Simulation summary

## β-Si3N4, O_N-Si_N, charge -1, spin 1/2, on the N site with 3 Si at a mean 1.74 Å and the N site with 3 Si at a mean 1.74 Å, about C1 symmetry, nucleus: Si with 3 N at 1.74 to 1.78 Å and 1 Si at 2.19 Å, 4.72 Å from the atom with the most spin
r2SCAN on HSE06 geometries results
remark: the isotropic part lacks core polarization
isotropic hyperfine interaction with the ²⁹Si nucleus: -253 MHz
anisotropic ²⁹Si hyperfine constant b (A∥ = a + 2b): -16.0 MHz